Calculated properties

formula	symmetry	system	theory	remark	result
orthorhombic EuGe2 (europium digermanide)	Cmmm	(110) facet, Ge-terminated, with Eu beneath	r2SCAN	-	site-projected magnetic moment of the outermost Eu atoms 6.78 μB
orthorhombic AlB4Cr2V	Pmmm	(001) facet, terminated by a half-occupied layer of Al, with Cr beneath	r2SCAN	-	site-projected magnetic moment of the outermost Cr atoms 1.93 μB
monoclinic BiGdO3	Cm	(010) facet, Gd-terminated, with 2 O beneath	r2SCAN	-	site-projected magnetic moment of the outermost Gd atoms 6.75 μB
tetragonal InPt2Pu2	P4/mbm	(201) facet, Pt-terminated, with Pu beneath	r2SCAN	-	site-projected magnetic moment of the outermost Pu atoms 4.93 μB
triclinic MgV4O10·4H2O	P-1	(010) facet, O-terminated, with O and H beneath	r2SCAN+U	-	site-projected magnetic moment of the outermost V atoms 0.65 μB
ZrCuSiAs-type LaMnAsO	P4/nmm	(101) surface, ending in La over MnO	r2SCAN	-	site-projected magnetic moment of the outermost Mn atoms 4.04 μB
SmTiO3	Pnma	(100) surface, ending in 2 O over Sm	r2SCAN+U	4f moments left out	site-projected magnetic moment of the outermost Ti atoms 0.54 μB
orthorhombic C2CoN7Sr6	P21212	(010) facet, terminated by a half-occupied layer of N, with C beneath	r2SCAN	-	site-projected magnetic moment of the outermost Co atoms 1.58 μB
Cr(SO4)F	C2/c	(001) surface, ending in half a plane of Cr over O	r2SCAN+U	-	site-projected magnetic moment of the outermost Cr atoms 2.37 μB
Co3In2S2	R-3m	(10-11) surface, ending in half a plane of CoIn over S	r2SCAN	-	site-projected magnetic moment of the outermost Co atoms 1.59 μB
orthorhombic EuSi6	Cmcm	(110) facet, terminated by 2 Si, with 2 Si and Eu beneath	r2SCAN	-	site-projected magnetic moment of the outermost Eu atoms 6.85 μB
monoclinic O4TaV	C2/m	(010) facet, O4TaV-terminated, with O4TaV beneath	r2SCAN+U	-	site-projected magnetic moment of the outermost V atoms 1.46 μB
monoclinic FeOSe	P21/c	(100) facet, Se-terminated, with Fe beneath	r2SCAN	-	site-projected magnetic moment of the outermost Fe atoms 3.25 μB
hexagonal As4MgMn3Ru3	P-6m2	(11-20) facet, As-terminated, with MnRu beneath	r2SCAN	-	site-projected magnetic moment of the outermost Mn atoms 3.60 μB
tetragonal GeHfV	I4/mmm	(103) facet, terminated by a half-occupied layer of V, with Ge beneath	r2SCAN	-	site-projected magnetic moment of the outermost V atoms 2.23 μB
monoclinic AgBa2MoO6	C2/m	(20-1) facet, terminated by a half-occupied layer of Ag, with BaO2 beneath	r2SCAN	-	site-projected magnetic moment of the outermost Ag atoms 0.01 μB
tetragonal FeMoV4	P4/mmm	(100) facet, terminated by a half-occupied layer of V2Mo, with V2Fe beneath	r2SCAN	-	site-projected magnetic moment of the outermost V atoms 2.09 μB; site-projected magnetic moment of the outermost Fe atoms 2.59 μB
CaCrP2O7	P-1	(100) surface, ending in O over O	r2SCAN+U	-	site-projected magnetic moment of the outermost Cr atoms 3.13 μB
Sc2FeGe2	C2/m	(100) surface, ending in Ge over Sc and Ge	r2SCAN	-	site-projected magnetic moment of the outermost Fe atoms 2.40 μB
B2 VRu	Pm-3m	(100) surface, ending in half a plane of Ru over V	r2SCAN	-	site-projected magnetic moment of the outermost V atoms 1.14 μB
monoclinic Ba2O4V	P21/c	(010) facet, terminated by a half-occupied layer of Ba2O2, with Ba beneath	r2SCAN+U	The ionisation energy lies outside the usual range, so it may be wrong	site-projected magnetic moment of the outermost V atoms 0.68 μB
monoclinic Bi4MnS7	C2/m	(010) facet, Bi4MnS7-terminated, with Bi4MnS7 beneath	r2SCAN	-	site-projected magnetic moment of the outermost Mn atoms 4.14 μB
Y3MnB7	Cmcm	(100) surface, ending in Y3MnB7 over Y3MnB7	r2SCAN	-	site-projected magnetic moment of the outermost Mn atoms 3.00 μB
Co21Ga2B6	Fm-3m	(100) surface, ending in half a plane of Ga over B	r2SCAN	-	site-projected magnetic moment of the outermost Co atoms 1.93 μB